NbMo4SSe9, neutral Nb on the Mo site (Nb_Mo) (next to 6 Se) in a sheet, 30-site supercell, all Δμ = 0 relative to the elemental phases / HSE06 (remark: doubtful: it includes the strain energy of another functional's geometry) / defect formation energy -0.8 eV